Simulation summary

## chlorine-terminated Si(001)-2×1 surface, in-plane strain −1.5% (positive = tensile), reaction SiCl2(g) + Cl* → SiCl3* (insertion in a surface bond) at a surface Si atom, lateral cell area of 2.29 nm²
transition-state theory on ωB97M-V//r2SCAN+rVV10 with a CCSD(T) cluster correction results
remark: not checked against measurements
log10 k$_{ads}$→TS (k in s⁻¹) at 800 °C: 8.7

## α-cristobalite SiO$_2$(101) surface with a single-silanol density of 4.9 nm⁻², reaction O-Hf(NEtMe)3* + H2O2 → O-Hf(NEtMe)2(OOH)* + HNEtMe (co-reactant's ligand exchange; following O-H* + Hf(NEtMe)4 → O-Hf(NEtMe)3* + HNEtMe; the grafted Hf is bonded to one O and one OH of the surface), lateral cell area of 1.63 nm²
transition-state theory on ωB97M-V//r2SCAN+rVV10 results
remark: r2SCAN+rVV10 missed its lab check on barriers; a barrierless path may exist
log10 k$_{ads}$→TS (k in s⁻¹) at 100 °C: 9.8
log10 k$_{ads}$→TS (k in s⁻¹) at 200 °C: 10.3
log10 k$_{ads}$→TS (k in s⁻¹) at 300 °C: 10.6
log10 k$_{ads}$→TS (k in s⁻¹) at 400 °C: 10.8

## otherwise H-covered Si(111), reaction Br* + H* → HBr(g) (recombinative desorption) at two neighbouring top atoms (Si-Br and Ge-H), 1.15 nm² cell
transition-state theory on r2SCAN+rVV10 results
remark: this method missed its lab check on barriers; a state with two lone dangling bonds may have a lower, spin-polarized form; the products lie above the transition state; the saddle may be that of another motion
log10[k(400 °C)/s⁻¹]: -6.1
log10[k(600 °C)/s⁻¹]: -1.4
log10[k(800 °C)/s⁻¹]: 1.5
log10[k(1000 °C)/s⁻¹]: 3.5

## β-Si$_3$N$_4$(0001) with 6.0 surface NH$_2$ and 6.0 surface NH species per square nanometre, reaction N-H* + N-SiH3* → (N)2SiH2* + H2 (later ligand exchange; following N-H* + SiH3(NiPr2) → N-SiH3* + HNiPr2; the grafted Si is bonded to one NH of the surface), lateral cell area of 1.50 nm²
transition-state theory on ωB97M-V//r2SCAN+rVV10 results
remark: r2SCAN+rVV10 missed its lab check on barriers
log10[k(100 °C)/s⁻¹]: -19.0
log10[k(200 °C)/s⁻¹]: -12.6
log10[k(300 °C)/s⁻¹]: -8.4
log10[k(400 °C)/s⁻¹]: -5.5

## Ge(100) (2×1) dimer surface, one OH and one H per dimer, OH on the same-side atom of successive dimers, reaction O-H* + Ti(OiPr)4 → O-Ti(OiPr)3* + iPrOH (first ligand exchange), lateral cell area of 1.28 nm²
transition-state theory on r2SCAN+rVV10 results
remark: this method missed its lab check on barriers; crowded by its periodic images; the products lie above the transition state
log10 k$_{ads}$→TS (k in s⁻¹) at 100 °C: 9.8
log10 k$_{ads}$→TS (k in s⁻¹) at 200 °C: 10.4
log10 k$_{ads}$→TS (k in s⁻¹) at 300 °C: 10.8
log10 k$_{ads}$→TS (k in s⁻¹) at 400 °C: 11.1

## clean GaN(10$\bar{1}$0) under +3.0% biaxial strain, reaction NH3(g) → NH2* + H* (dissociative adsorption; NH2 goes to the Ga atom and H to the N atom) at two bonded surface atoms (bare Ga and bare N), lateral cell area of 1.40 nm²
transition-state theory on r2SCAN+rVV10 results
remark: this method missed its lab check on barriers
log10 k$_{ads}$→TS (k in s⁻¹) at 700 °C: 9.8
log10 k$_{ads}$→TS (k in s⁻¹) at 900 °C: 10.4
log10 k$_{ads}$→TS (k in s⁻¹) at 1100 °C: 10.8

## clean Si(001)-2×1, with one Sb atom in the nearest like top site that isn't bonded to the site, reaction Si2H6(g) → Si2H5* + H* (dissociative adsorption) at the two atoms of one dimer (bare Si and bare Si), 2.36 nm² cell
transition-state theory on HSE06-D3(BJ)//r2SCAN+rVV10 results
remark: r2SCAN+rVV10 missed its lab check on barriers
log10 k$_{ads}$→TS (k in s⁻¹) at 1000 °C: 10.9

## monoclinic HfO$_2$(001) with a bridging hydroxyl coverage of 7.6 OH/nm², reaction O-H* + (O)2HfCl2* → (O)3HfCl* + HCl (later ligand exchange; following O-H* + HfCl4 → O-HfCl3* + HCl and then O-H* + O-HfCl3* → (O)2HfCl2* + HCl; the grafted Hf is bonded to three O of the surface; one surface proton has also moved), lateral cell area of 1.06 nm²
transition-state theory on r2SCAN+rVV10 results
remark: this method missed its lab check on barriers; may be largely strain; the products lie above the transition state; the saddle may be that of another motion
log10[k(100 °C)/s⁻¹]: -5.9
log10[k(200 °C)/s⁻¹]: -1.6
log10[k(300 °C)/s⁻¹]: 1.1
log10[k(400 °C)/s⁻¹]: 3.1